First-principles data

We ran r2SCAN on La2NiPd3Al2 (P3m1) and found that its Im ε_inter at ħω = 0.5 eV is 82, its Im ε_inter at ħω = 0.75 eV is 42, its Im ε_inter at ħω = 1 eV is 25, its Im ε_inter at ħω = 1.25 eV is 14, its Im ε_inter at ħω = 1.5 eV is 12 and its Im ε_inter at ħω = 2 eV is 13. We ran r2SCAN on tetragonal ZnIrNi (I4mm) and found that its hyperbolic bandwidth is 0.00 eV and its average interband ε₂ between 800 and 2500 nm is 57. We ran r2SCAN on tetragonal AuPd₁₄Zr (P4/mmm) and found that its worst-axis ρ0λ is 13.0 ×10⁻¹⁶ Ω m². We ran r2SCAN+U on orthorhombic PdCoRb₂O₄ (Amm2) and found that its computed minimum direct band gap is 1.07 eV.